DFT results

| Crystal | System | Theory | Remark | ¹⁷O quadrupole coupling C_Q (eQV_zz/h) [MHz] |
|---|---|---|---|---|
| non-crystalline In-Ga oxide of metal composition In:Ga = 2:1 | O atom (bonded to 3 In and 1 Ga at 2.05 to 2.25 Å), defect-free, quenched sample 8 | HSE06 on r2SCAN geometries | such values missed their lab check; a learned potential made the glass | -3.33 |